HSE06 on r2SCAN geometries predicts that crystalline InGaZnO₄ (R3m) at a substitutional Sn doping level of 1.4×10²¹/cm³ (Zn-site fraction 11.1%) (periodically doped crystal, Ga and Zn segregated by layer, neutral dopants, cell held at the pristine r2SCAN size and shape, no spin-orbit interaction) (remark: not checked against measurements; its carriers just fill a band of the ordered array, and might be free in a random alloy) has a ΔE_VBM (doped minus undoped, host cores aligned) of -0.146 eV, an unfolded weight at the valence band edge E_v of 82 %, a fraction of the valence band edge state on tin of 0.2 %, an E_C(doped) − E_C(undoped) with the host cores aligned of -0.599 eV, a band-unfolding weight of the CBM state of 85 % and a Sn contribution to the conduction band minimum of 12 %.

LAK on r2SCAN geometries gives P42/mnm SnO₂ with [Cl_O] = 1.7×10²¹ cm⁻³ (3.12% of O sites) (ordered neutral dopants, lattice constants fixed at pristine r2SCAN values, dopant site symmetry mm2, SOC neglected) (remark: not checked against measurements; another form is close in energy, and other methods may prefer it) a ΔE_VBM (doped minus undoped, host cores aligned) of -0.036 eV, an unfolded weight at the valence band edge E_v of 94 %, a fraction of the valence band edge state on chlorine of 1.9 %, an E_C(doped) − E_C(undoped) with the host cores aligned of -0.028 eV, a band-unfolding weight of the CBM state of 97 % and a Cl contribution to the conduction band minimum of 1.4 %.

LAK on r2SCAN geometries predicts that 3C-SiC (space group F-43m) with 0.926% of the Si atoms replaced by P (4.5×10²⁰ cm⁻³) (periodic dopants in the neutral charge state, lattice vectors of the r2SCAN-relaxed undoped host, spin-orbit effects omitted) (remark: not checked against measurements) has a ΔE_VBM (doped minus undoped, host cores aligned) of -0.013 eV, an unfolded weight at the valence band edge E_v of 99 %, a fraction of the valence band edge state on phosphorus of 0.2 %, an E_C(doped) − E_C(undoped) with the host cores aligned of -0.036 eV, a band-unfolding weight of the CBM state of 99 % and a P contribution to the conduction band minimum of 1.7 %.

TASK on r2SCAN geometries gives Ge (Fd-3m) doped with 0.781 at.% substitutional Bi (3.4×10²⁰ cm⁻³) (periodically doped with neutral impurities, r2SCAN cell parameters from before doping, excluding SOC, CB edge read at the L point) (remark: not checked against measurements) a ΔE_VBM (doped minus undoped, host cores aligned) of -0.020 eV, an unfolded weight at the valence band edge E_v of 100 %, a fraction of the valence band edge state on bismuth of 1.1 %, an E_C(doped) − E_C(undoped) with the host cores aligned of -0.055 eV, a band-unfolding weight of the CBM state of 95 % and a Bi contribution to the conduction band minimum of 1.9 %.